Cd6S3Te2Se (space group P31m) by revTPSS (remark: doubtful: it includes the strain energy of another functional's geometry) → formation energy from the elements -0.5 eV per atom